Calculated properties

PET-MAD-S 1.6 (machine-learned potential) gives Sn3GeTe4 [Pm-3m] (remark: doubtful: the cell and its end members may not have kept one structure) an energy of mixing from SnTe and GeTe in the Fm-3m structure of 23.31 meV/atom.
r2SCAN predicts that ordered Sn0.5Ge0.5Te [P4/mmm, tetragonal] has an energy of mixing from SnTe and GeTe in the Fm-3m structure of 34.48 meV/atom.